Calculated properties

We ran r²SCAN on K2FeRuO6 (R3m) (-1.5% uniaxial strain along [0001], other dimensions held) and found that its density of states within about 0.2 eV of the Fermi level is 0.163 states/eV per atom, its spin polarisation near the Fermi level is 14.31 %, its largest spin moment on one atom is 1.702 μB, its energy relative to the unstrained cell is 1.011 meV/atom and its uniaxial stress, positive in tension is -1.204 GPa.
When La2Pd4Pt2Al (C2/m) (+2.4% uniaxial strain along [001]) is calculated with r²SCAN, the density of states within about 0.2 eV of the Fermi level is 0.360 states/eV per atom, the energy relative to the unstrained cell is 3.417 meV/atom and the uniaxial stress, positive in tension is 2.425 GPa.
We ran OFR2 on HfNbMoS<sub>6</sub> (R3) (remark: not the ground state) and found that its density of states within about 0.2 eV of the Fermi level is 0.496 states/eV per atom, its spin polarisation near the Fermi level is 13.37 % and its largest spin moment on one atom is 1.372 μB.
We ran SOGGA on Nb3Zr3VBi2 (P-62m) and found that its density of states within about 0.2 eV of the Fermi level is 1.051 states/eV per atom.
When FeNiAl2 (P4/mmm) is calculated with LDA, the density of states within about 0.2 eV of the Fermi level is 0.541 states/eV per atom and the mean Fermi velocity is 3.243 10⁵ m/s.
When Ba<sub>6</sub>AlBiSb (P-6) is calculated with r2SCAN-L, the density of states within about 0.2 eV of the Fermi level is 0.976 states/eV per atom.
When HfTa (Pm-3m) (ε<sub>biax</sub> = -0.75% in the (001) plane) is calculated with HSE06, the density of states within about 0.2 eV of the Fermi level is 1.628 states/eV per atom, the mean Fermi velocity is 4.616 10⁵ m/s, the energy relative to the unstrained cell is -5.331 meV/atom and the mean in-plane stress, positive in tension is 2.248 GPa.
We ran GGA-PBEsol on Ge5Si4C (Imm2) (at 10 GPa) and found that its density of states within about 0.2 eV of the Fermi level is 0.094 states/eV per atom.
We ran GGA-PBEsol on Ti<sub>6</sub>CrSb<sub>2</sub> (Amm2) (under 3 GPa) (remark: doubtful: the average over energy may be far from the value at the Fermi level itself, and can even change the other way) and found that its density of states within about 0.2 eV of the Fermi level is 1.086 states/eV per atom.
When Ta5Mn4Ni (P4/mmm) (+2% biaxial strain in the (001) plane) is calculated with GAM, the density of states within about 0.2 eV of the Fermi level is 0.644 states/eV per atom, the energy relative to the unstrained cell is 13.58 meV/atom and the mean in-plane stress, positive in tension is 7.698 GPa.
When NiFe<sub>2</sub>Se<sub>4</sub> (C2/m) is calculated with r2SCAN-L (remark: doubtful), the density of states within about 0.2 eV of the Fermi level is 0.507 states/eV per atom, the spin polarisation near the Fermi level is 23.36 % and the largest spin moment on one atom is 2.538 μB.
We ran LDA on CrAs<sub>2</sub>Se<sub>6</sub> (R3) (under biaxial strain of +2.4% in the (0001) plane, other dimensions fixed) (remark: doubtful: the run may have ended in a false, metastable or unconverged electronic or spin state) and found that its density of states within about 0.2 eV of the Fermi level is 1.165 states/eV per atom and its largest spin moment on one atom is 0.000 μB.
We ran r²SCAN on Au<sub>3</sub>CuInBi (P3m1) (constrained to the Ni<sub>3</sub>CuInBi lattice) and found that its density of states within about 0.2 eV of the Fermi level is 0.250 states/eV per atom.
We ran GGA-PBEsol on WMoRu5Ag (Amm2) (remark: doubtful: the average over energy may be far from the value at the Fermi level itself, and can even change the other way) and found that its density of states within about 0.2 eV of the Fermi level is 0.783 states/eV per atom.
We ran r²SCAN on Sr<sub>2</sub>IrPtSi<sub>2</sub> (P-4m2) ([100]–[001] shear strain: +5.4%) and found that its density of states within about 0.2 eV of the Fermi level is 0.296 states/eV per atom, its energy relative to the unstrained cell is 4.848 meV/atom and its shear stress is 1.165 GPa.
When Ta3Ni (Pm-3n) (on the lattice of Ta3Pd) is calculated with r²SCAN, the density of states within about 0.2 eV of the Fermi level is 0.979 states/eV per atom, the shear modulus (Hill average) is 89.46 GPa, the Young's modulus (Hill average) is 227.8 GPa, the elastic constant C11 is 347.3 GPa, the elastic constant C12 is 77.43 GPa and the elastic constant C44 is 67.54 GPa.